First-principles data

Q: What does r2SCAN+rVV10 give for ordered In₀.₅Al₀.₅S in C2/c?
A: The single-crystal elastic constant C46 is -7.0 GPa.

Task: estimate the r2SCAN+rVV10 result for Nb2 Ni1 S4 Se2 in C2/m.
Answer: single-crystal elastic constant C46 -3.1 GPa